{"compound": "Al2 Ge2 Y1", "space_group": "P-3m1", "method": "PBEsol", "density of states within about 0.4 eV of the Fermi level [states/eV per atom]": 0.291}
{"compound": "rock-salt titanium nitride(110) surface", "system": "10.5 Å film", "method": "PBE", "density of states within about 0.2 eV of the Fermi level [states/eV per atom]": 0.470}